DFT results

additional O atom in a-W₄N, strongest binding site per cell, averaged across cells | r²SCAN (remark: a most stable site has a host atom moved to another place, and a lower one may have been missed; a learned potential made the glass) | distance from O to the nearest host atom: 2.05 Å | coordination number of O: 4
3C-SiC in F-43m, interstitial P, charge +5 | PBEsol | smallest eigenvalue of the on-site force-constant matrix of P: 17.9 eV/Å² | P self-force constant in the principal direction of intermediate stiffness: 31.7 eV/Å² | on-site IFC of P (stiffest axis): 34.8 eV/Å²
CH₃OH* dissociation into CH₃* and OH* on F-precovered Mo(110) (10.7 F/nm²), surface cell area 1.12 nm² | rev-vdW-DF2 (remark: this method missed its lab check on clean surfaces' barriers; the layer has a lower arrangement that the search missed; counts from the reactant's rearranged layer; the top may be too high, as its layer is in a higher form than the reactant's; any barrier to entering the layer is left out) | transition-state energy relative to the gas-phase reactant: 0.22 eV
cleavage of the SnH₂–C₂H₄ bond in gas-phase SnH₂(C₂H₄) | CCSD(T)//ωB97X-D3(BJ) (remark: not checked against measurements) | BDE at 0 K: 0.50 eV
Rh(EtCp) adsorbed on Rh(111) precovered with 4.0 N per nm², surface cell area 1.01 nm² | rev-vdW-DF2 | minimum Rh(ads)-Rh(surf) bond distance: 2.67 Å | largest C-C bond length inside the adsorbate: 1.53 Å | longest Rh-C bond length in the adsorbate: 2.21 Å
Al₂O₃ on SiO₂ (both amorphous), O atom (bonded to 1 H at 0.98 Å, 1 Si at 1.67 Å and 1 Al at 1.95 Å; bonded to the added H; 1.0 Å into the amorphous Al2O3 from the interface) at an O vacancy with added H (charge +3; 1.9 Å into the amorphous Al2O3 from the interface) in a stack | r2SCAN ΔSCF on HSE06 geometries (remark: atoms' shifts narrowly missed their lab check; one small model of the interface; includes a wider rearrangement of the stack; atoms move off their sites; the passivant doesn't stay bonded at the defect) | O 1s BE shift (reference: mean peak position inside the amorphous Al₂O₃, defect absent): 3.48 eV
amorphous SiO2 with 4.1 OH per nm², reaction O-H* + SiH3(NiPr2) → O-SiH2(NiPr2)* + H2 (first ligand exchange), 1.45 nm² cell | transition-state theory on rev-vdW-DF2//r2SCAN+rVV10 (remark: r2SCAN+rVV10 missed its lab check on barriers; one patch of a glass that a learned potential made) | log10(k/s⁻¹) from the adsorbed state at 100 °C: -3.9 | log10(k/s⁻¹) from the adsorbed state at 200 °C: -0.4 | log10(k/s⁻¹) from the adsorbed state at 300 °C: 2.0 | log10(k/s⁻¹) from the adsorbed state at 400 °C: 3.6
shorted metal-insulator-metal capacitor with CoAl(110) electrodes and a wurtzite GaN(0001) dielectric, tFE = 8 cation layers, CoAl (CsCl type) strained to match the FE, single domain, abrupt metal/FE interfaces | LDA on r2SCAN+rVV10 geometries (remark: the same calculation in HSE06 missed its lab check; sensitive to spin; in GaN, electron barriers came out too high and hole barriers too low) | Schottky barrier for electrons ΦBn (P away from the contact): 0.43 eV | n-type SBH (polarization into the interface): 1.17 eV | hole injection barrier at the electrode from which the polarization points away: 1.52 eV | hole barrier height for polarization directed toward the interface: 0.78 eV